Calculated properties

hybrid DFT (HSE06) predicts that InScBa2Te5 (No. 36) has a calculated energy band gap of 1.50 eV.

DFT (r2SCAN) gives Ir4TbB4 (No. 86) (remark: 4f levels left out) a calculated energy band gap of 0.00 eV.

hybrid DFT (HSE06) predicts that SnNpTlBr6 (No. 163) has a calculated energy band gap of 3.34 eV.

hybrid DFT (HSE06) gives CaBaTe2 (No. 194) a calculated energy band gap of 2.03 eV.

r2SCAN+rVV10 gives Y6Te3Se2 (No. 166) a calculated energy band gap of 0.00 eV.

hybrid DFT (HSE06) predicts that C22H12S (No. 4) has a calculated energy band gap of 2.49 eV.

hybrid DFT (HSE06) predicts that Y2SiI2 (No. 166) has a calculated energy band gap of 0.46 eV.

GW (G0W0 from r2SCAN) predicts that potassium tetrafluoropalladate(II) (No. 12) has a calculated energy band gap of 6.33 eV.